First-principles data

Calculations on H in W with 5 ppm vacancies at 475 °C with PBE yield a migration barrier of 0.159 eV and a trap's binding energy of 1.29 eV.
With VASP (PBEsol), we obtain for hydrogen in molybdenum with 1000 ppm of scandium at 150°C a migration barrier of 0.112 eV, a trap's binding energy of 0.278 eV and a log10 of the apparent D in m²/s of -9.489.
Calculations on hydrogen in rhodium with 1000 ppm of iridium at 150°C with our DFT code (LDA) yield a migration barrier of 0.557 eV, a trap's binding energy of -0.00795 eV, a log10 of the apparent D in m²/s of -12.96 and a log10 of the apparent Sieverts' constant in mol/(m³ Pa^½) of 0.128.
Calculations on hydrogen in copper with 100 ppm of molybdenum at 240°C with VASP (PBEsol) yield a migration barrier of 0.410 eV, a trap's binding energy of 0.191 eV, a log10 of the apparent Sieverts' constant in mol/(m³ Pa^½) of -3.12 and a log10 of the permeability in mol/(m s Pa^½) of -13.45.
With our DFT code (LDA), we obtain for H in Rh with 1000 ppm Ti at 145 °C a migration barrier of 0.557 eV, a trap's binding energy of 0.0336 eV, a log10 of the apparent D in m²/s of -13.05 and a log10 of the permeability in mol/(m s Pa^½) of -12.90.
Calculations on hydrogen in molybdenum with 10000 ppm of titanium at 150°C with VASP (PBEsol) yield a migration barrier of 0.112 eV, a trap's binding energy of 0.204 eV and a log10 of the apparent D in m²/s of -9.573.
Calculations on hydrogen in tungsten with 8 ppm of titanium at 280°C with our DFT code (LDA) yield a migration barrier of 0.152 eV, a trap's binding energy of 0.299 eV, a log10 of the apparent D in m²/s of -8.444 and a log10 of the permeability in mol/(m s Pa^½) of -15.01.
Calculations on H in Mo with 220 ppm Rh at 100 °C with our DFT code (LDA) yield a migration barrier of 0.117 eV, a trap's binding energy of 0.271 eV, a log10 of the apparent D in m²/s of -9.141 and a log10 of the apparent Sieverts' constant in mol/(m³ Pa^½) of -4.93.
Calculations on hydrogen in copper with 100 ppm of titanium at 300°C with VASP (PBEsol) yield a migration barrier of 0.410 eV and a trap's binding energy of 0.100 eV.
With our DFT code (LDA), we obtain for deuterium in palladium (vacancy fraction 1000 ppm) at 300 °C with +0.8 GPa applied (remark: positive pressure is hydrostatic tension) a migration barrier of 0.292 eV, a trap's binding energy of 0.200 eV and a log10 of the apparent D in m²/s of -9.421.
With PBE, we obtain for H in Rh with 2 ppm Pt at 150 °C and +1.5 GPa (remark: positive pressure is hydrostatic tension) a migration barrier of 0.468 eV and a trap's binding energy of 0.000453 eV.
Calculations on hydrogen in palladium with 100 ppm of yttrium at 25°C with VASP (PBEsol) yield a migration barrier of 0.318 eV, a trap's binding energy of 0.0371 eV, a log10 of the apparent Sieverts' constant in mol/(m³ Pa^½) of 4.94 and a log10 of the permeability in mol/(m s Pa^½) of -6.898.
With PBE, we obtain for hydrogen in copper with 2 ppm of calcium at 130°C a migration barrier of 0.355 eV and a trap's binding energy of 0.180 eV.
With VASP (PBEsol), we obtain for hydrogen in copper with 100 ppm of scandium at 300°C a migration barrier of 0.410 eV and a trap's binding energy of 0.0670 eV.
Calculations on H in W with 20 ppm Os at 280 °C with PBE yield a migration barrier of 0.159 eV and a trap's binding energy of 0.0740 eV.
Calculations on D in Cu–3000 ppm Zr (195 °C, +0.8 GPa) with PBE (remark: positive pressure is hydrostatic tension) yield a migration barrier of 0.333 eV and a trap's binding energy of 0.197 eV.